Computed values

Ge [No. 227], ordered alloy with P substituting for 1 of 16 Ge atoms, Ge15P (F-43m), uncharged cell, pure shear stress on (111) along [11-2], other stresses zero
functional: RPBE
remark: not checked against measurements; earlier instabilities weren't tested
τ_ideal (true shear stress, first peak): 4.33 GPa
engineering shear strain at peak shear stress: 35 %
relative change in ideal shear strength τ_max vs. the pure host: -12.3 %

Sb2Te3 [No. 166], tetradymite structure, (0001)[2-1-10] shear, other stresses relaxed
functional: optB88-vdW
remark: the same calculation in r2SCAN+rVV10 missed its lab check
τ_ideal (true shear stress, first peak): 0.63 GPa